DFT results

compound  space group  system  functional  result
WFeCo2  P4/mmm, no. 123  -  PBEsol  density of states N(E) averaged over approximately E_F ± 0.4 eV 0.982 states/eV per atom
ZrTaC2  P3m1, no. 156  point defect Pb_Ta (site 2 of 3), 1 in 9  BLYP  density of states N(E) averaged over approximately E_F ± 0.4 eV 0.286 states/eV per atom
Rh3IrGe4  Pm, no. 6  point defect Rh_Ge⁰ (site 4 of 4), 32-atom cell  r2SCAN  density of states N(E) averaged over approximately E_F ± 0.4 eV 0.473 states/eV per atom
Co4Al3Ge  Pmmm, no. 47  point defect V_Co⁰ (next to 6 Al, 6 Co and 2 Ge), 32-atom cell  PBEsol  density of states N(E) averaged over approximately E_F ± 0.4 eV 0.535 states/eV per atom; spin polarization near E_F 10.04 %; net spin magnetisation per cell 2.405 Bohr magnetons; largest on-site spin moment 0.377 Bohr magnetons